beta-Si3N4 (space group P63/m), silicon-site arsenic, q = -1, As relaxed off-site to a vacancy–interstitial-like geometry, no electron–phonon scattering, defect density 1e20 cm⁻³, T = 300 K, relaxation time approximation | HSE06 (partly with r2SCAN force constants) + T-matrix and Boltzmann transport (remark: the same calculation in r2SCAN missed its lab check on dopants that give free carriers; the defect's scattering is probably a little low; may not be converged in the phonon mesh; this method makes the pure crystal's conductivity far too high) | 50% accumulation frequency of the lattice thermal conductivity 2.7 THz | MFP below which phonons contribute 50% of the lattice thermal conductivity 370 nm